Ge2Bi3SbTe8 [P1], neutral Ge-on-Te antisite (site 8 of 8), 28-atom cell, from the pure elements by r2SCAN (remark: doubtful: it includes the strain energy of another functional's geometry) → ΔEf 2.00 eV
Mo4SSeTe6 [Cm], neutral antisite tellurium on the molybdenum sublattice (site 3 of 4), 24-atom cell, from the pure elements by LDA (remark: doubtful: it includes the strain energy of another functional's geometry) → ΔEf 3.11 eV
CaSrRb2As2 [P-4m2], neutral strontium vacancy, 24-atom cell, from the pure elements by LDA (remark: doubtful: it includes the strain energy of another functional's geometry) → ΔEf 4.46 eV
Nb2W2S3Se5 [Pm], neutral Se vacancy (site 3 of 5), 24-atom cell, from the pure elements by HSE06+D3(BJ) (remark: doubtful: it includes the strain energy of another functional's geometry) → ΔEf 3.94 eV
Pd3Mg9Sr [P-1], neutral palladium vacancy (next to 10 Mg), 26-atom cell, from the pure elements by vdW-DF-cx (remark: doubtful: it includes the strain energy of another functional's geometry) → ΔEf 2.32 eV
Pt5LaSb [P-1], neutral antimony vacancy, 42-atom cell, from the pure elements by PBEsol → ΔEf 3.18 eV
AgPt4Ca [F-43m], neutral hydrogen at an interstitial site, 24-atom cell, from the pure elements by SCAN (remark: doubtful: it includes the strain energy of another functional's geometry) → ΔEf 0.20 eV
Mg2VRh5B2 [P4/mbm], neutral Rh vacancy (14-fold site), 40-atom cell, from the pure elements by HSE06 (remark: doubtful: it includes the strain energy of another functional's geometry) → ΔEf 2.82 eV